{"compound": "CuPtBa", "space_group": "No. 187", "system": "point defect Au(Pt), on 1 of 8 sublattice sites", "method": "r2SCAN+rVV10", "average DOS within approximately ±0.4 eV of the Fermi level [states/eV per atom]": 0.386}
{"compound": "Sc8As3PSb4", "space_group": "No. 139", "method": "HSE06 hybrid DFT", "average DOS within approximately ±0.4 eV of the Fermi level [states/eV per atom]": 0.104, "ΔE_mix vs. P4/mmm Sc2AsSb and P4/mmm Sc2PSb [meV per atom]": -0.386}
{"compound": "Ti2ZrSc6Mg6", "space_group": "No. 69", "method": "r2SCAN meta-GGA", "average DOS within approximately ±0.4 eV of the Fermi level [states/eV per atom]": 0.833, "ΔE_mix vs. I4/mmm Mg2Sc2Zr and I4/mmm Mg2Sc2Ti [meV per atom]": 4.020}
{"compound": "W2Ta6Ca6N15Cl", "space_group": "No. 160", "method": "r2SCAN meta-GGA", "average DOS within approximately ±0.4 eV of the Fermi level [states/eV per atom]": 0.374}
{"compound": "SnTiScN", "space_group": "No. 164", "method": "HSE06 hybrid DFT", "average DOS within approximately ±0.4 eV of the Fermi level [states/eV per atom]": 0.371}
{"compound": "Ga2In2Mg7", "space_group": "No. 12", "system": "point defect Pb(In), on 1 of 6 sublattice sites", "method": "HSE06 hybrid DFT", "average DOS within approximately ±0.4 eV of the Fermi level [states/eV per atom]": 0.317}
{"compound": "NiIrSi4", "space_group": "No. 166", "method": "r2SCAN+SOC", "average DOS within approximately ±0.4 eV of the Fermi level [states/eV per atom]": 0.214}
{"compound": "Al2Ti5N3", "space_group": "No. 166", "method": "DFT-LDA", "average DOS within approximately ±0.4 eV of the Fermi level [states/eV per atom]": 0.461}